Calculations on CuAgHgSiS4 (I-4) with LDA yield a ΔH_f of -0.47 eV atom⁻¹. With LDA, we obtain for CdClI (P2_1/m) (remark: doubtful: it includes the strain energy of another functional's geometry) a ΔH_f of -1.04 eV atom⁻¹. Calculations on Ir2RuTiO8 (Imm2) with HSE06 yield a ΔH_f of -1.38 eV atom⁻¹. Calculations on BiCs6SbTe6 (R3m) with r2SCAN yield a ΔH_f of -0.96 eV atom⁻¹. With HSE06, we obtain for Ga5Ba6N (R-3c) a ΔH_f of -0.49 eV atom⁻¹. Calculations on AuAgCs2Cl2F4 (Fmmm) with PBEsol yield a ΔH_f of -1.54 eV atom⁻¹. With vdW-DF-cx, we obtain for MgAs2 (Pna2_1) (remark: doubtful: it includes the strain energy of another functional's geometry) a ΔH_f of -0.24 eV atom⁻¹. Calculations on ZnSc2Mg (P4/mmm) with r2SCAN yield a ΔH_f of -0.23 eV atom⁻¹.